PBEsol on r2SCAN+rVV10 geometries predicts that Ge_Ga at the 180° (213̄0) domain wall in wurtzite GaN (kinked IDB*, kink spacing 2½ cells, migrating by kink motion, charge state +1, one defect per 87 Å² of wall) (remark: not checked against measurements; uncorrected for its images' field, which can attract the wall) has a barrier to the wall stepping through the defect in the more favorable direction of 1.242 eV, a domain-wall step barrier through the defect, harder direction of 1.243 eV, a largest overall uphill energy for the domain wall to get past the defect, easier of the two directions of 1.243 eV and an overall migration barrier of the domain wall past the defect in the harder direction of 1.302 eV. PBEsol on r2SCAN+rVV10 geometries gives Er_Al at the 180° (112̄0) domain wall in wurtzite AlN (armchair inversion domain boundary, defect charge state 0, one defect per 107 Å² of wall area, wall kept planar as it moves) (remark: not checked against measurements) a barrier to the wall stepping through the defect in the more favorable direction of 1.688 eV, a domain-wall step barrier through the defect, harder direction of 1.688 eV, a largest overall uphill energy for the domain wall to get past the defect, easier of the two directions of 1.960 eV, an overall migration barrier of the domain wall past the defect in the harder direction of 1.960 eV and a ΔE‡ for motion of the undefected domain wall, same area of wall of 1.873 eV. PBEsol on r2SCAN+rVV10 geometries gives Fe substituting for Ti at the 180° domain wall on (110) in tetragonal PbTiO₃ (biaxially clamped to SrTiO₃ along a and b, defect charge state -1, located at (0.5, 0.5, 0.5) of the paraelectric parent cell, periodic wall area 91 Å² per defect) (remark: not checked against measurements; uncorrected for its images' field, which can attract the wall) a barrier to the wall stepping through the defect in the more favorable direction of 0.155 eV, a domain-wall step barrier through the defect, harder direction of 0.155 eV, a largest overall uphill energy for the domain wall to get past the defect, easier of the two directions of 0.347 eV and an overall migration barrier of the domain wall past the defect in the harder direction of 0.347 eV. HSE06 on r2SCAN+rVV10 geometries gives Sn in place of Zn at the 180° domain wall on (21-30) in wurtzite ZnO (an IDB* with a kink every 2½ cells, whose step moves those kinks, charge +2, one defect per 89 Å² of wall) (remark: not checked against measurements; uncorrected for its images' field, which can attract the wall) a barrier to the wall stepping through the defect in the more favorable direction of 0.156 eV, a domain-wall step barrier through the defect, harder direction of 0.160 eV, a largest overall uphill energy for the domain wall to get past the defect, easier of the two directions of 0.765 eV and an overall migration barrier of the domain wall past the defect in the harder direction of 0.784 eV.